When monoclinic Ra2Rb2O3 (C2/m, No. 12) is calculated with r²SCAN+rVV10, the first-neighbor distance r(Ra–O) is 2.55 Å and the first-neighbor distance r(Rb–O) is 2.81 Å.
We ran DFT-r2SCAN on hexagonal CuMg3Y2 (P63/mmc, No. 194) and found that its L* is 76, its color coordinate a* is 10, its CIELAB b* is 2 and its C* is 10.
We ran r²SCAN+U+rVV10 on tetragonal MoFr2OCl5 (I4mm, No. 107) and found that its splitting between the top valence band and the next same-spin band is 0.24 eV.
We ran DFT-r2SCAN on trigonal Ni2TiP2 (P-3m1, No. 164) and found that its mean ε2 over 800–2500 nm (interband only, no Drude term) is 20.
When orthorhombic PaAuCsS3 (Cmcm, No. 63) is calculated with r²SCAN+rVV10, the net magnetization is 0.00 μ_B/atom.
We ran r²SCAN+rVV10 on orthorhombic HfSr2S4 (Pbam, No. 55) and found that its hole effective mass along the b axis is 0.58 m₀, its hole effective mass along [001] is 0.76 m₀ and its mh* (∥ a) is 1.6 m₀.
When monoclinic RaAmP2O8 (C2/c, No. 15) is calculated with DFT-r2SCAN, the formation energy is -2.89 eV/atom.
We ran r²SCAN+U on tetragonal TiCrMnO6 (P42nm, No. 102) and found that its average electron effective mass is 3.20 m₀.